First-principles data

Within HSE06 on r2SCAN geometries, an O atom (bonded to 2 In, 1 Ga and 1 Zn; 3.49 Å from the defect) at an O vacancy (charge 0; the missing O was bonded to 1 Ga and 3 Zn; nearest metals Ga at 1.6 Å, Zn at 1.8 Å, Zn at 1.8 Å, Zn at 3.1 Å and Ga at 3.4 Å) in a-InGaZnO4 (cooling rate 3 K/ps) (remark: such values missed their lab check; a learned potential made the glass; the sign means little, as η is near 1) is found to have a nuclear quadrupole coupling constant C_Q of ¹⁷O of 2.36 MHz.